DFT results

## zincblende GaP, Ga-vacancy-assisted migration of Ga-site Al, q = -3
r²SCAN results
migration barrier for 3D percolation: 2.09 eV
highest solute-jump saddle-point energy E<sub>sp</sub>: 1.87 eV